First-principles data

- NaLiNb$_2$O$_6$ (R3): LAK (remark: doubtful: it includes the strain energy of another functional's geometry) E$_{mix}$ (ref. LiNbO$_3$ and NaNbO$_3$, both R-3) 7.188 meV per atom